Calculated properties

In1 Si1 Te3 (P$\bar{3}$1m), interstitial Cu | r²SCAN+rVV10, against HSE06's band edges | donor energy level below the bottom of the conduction band 0.25 eV | distance of the deepest charge transition level from the closer band edge 0.25 eV
Cd2ZnS3 (Imm2) | DFT (r2SCAN) | hydrogenic donor binding energy 30.4 meV | effective Bohr radius of a hydrogenic donor 26.1 angstrom | static permittivity ε$_s$ in the screened Coulomb potential of a point charge 9.0
Ta$_5$Se$_2$ (tantalum selenide) (I4/mmm) | r²SCAN+rVV10 | barrier height for layer gliding 8.02 meV/Å^2 | energy barrier for interlayer sliding at the more resistant gap if two exist 8.02 meV/Å^2
Mn$_3$Pd$_5$ intermetallic (Cmmm) | DFT (r2SCAN) | density 9.73 g/cc | energy relative to competing phases 2 meV atom⁻¹ | crystal binding energy relative to isolated atoms 4.25 eV per atom | Fermi-level density of states 0.29 per eV per atom
Hf5BN4 (I4/m) | DFT (r2SCAN) | density 13.23 g/cc | energy relative to competing phases -1 meV atom⁻¹ | crystal binding energy relative to isolated atoms 7.43 eV per atom | Fermi-level density of states 0.23 per eV per atom
B1 Bi3 Nb12 O36 (Cm) | r²SCANh | total magnetic moment per atom 0.0 μB/atom
BaGdO$_2$ (barium gadolinium oxide) (R$\bar{3}$m), interstitial Cl | DFT (r2SCAN) (remark: with one O atom pushed out of its site) | relaxation volume of one Cl interstitial 32.7 Å^3
Ni$_2$V$_4$O$_9$ (nickel vanadium oxide) (Cc), (010) facet | r²SCAN+U | E$_{ads}$(H) on an anion -0.96 eV
Sc$_2$Sn$_2$O$_7$ (scandium tin oxide) (Pmmn) | r²SCAN+rVV10 | density 5.82 g/cc | energy relative to competing phases 134 meV atom⁻¹ | crystal binding energy relative to isolated atoms 5.92 eV per atom
LaAg4Cd8 (I4/mmm) | r²SCAN+rVV10 | E$_f$ -0.2 eV per atom
Cu2ZnSiTe2S2 (C2), (100) surface | DFT (r2SCAN) (remark: may be polar) | surface energy σ 0.9 J/m2
Ga1 In1 Se1 Te1 (P$\bar{6}$m2) | DFT (r2SCAN) | E$_f$ -0.6 eV per atom
Sc4CN (P2/m) | revTPSS | E$_f$ -0.9 eV per atom
Ba1 In1 Nb1 O6 Sr1 (F$\bar{4}$3m) | hybrid DFT (HSE06) | electron complexity factor (HSE06) 5.5 | m$_e$* (HSE06, lightest direction) 2.69 m0 | largest principal electron effective mass (HSE06) 2.69 m0 | minimum vertical separation between the two lowest conduction bands near the CBM (HSE06) 0.00 eV | assured HSE06 conduction-band complexity factor 4.9 | assured electron density-of-states effective mass (HSE06) 6.37 m0
LaRh3Zn2 (P6/mmm) | DFT (r2SCAN) | E$_f$ -0.6 eV per atom
Pd$_2$Pt$_5$Zn intermetallic (I4/mmm) | DFT (r2SCAN) | shear elastic modulus 72 GPa | Young's modulus 196 GPa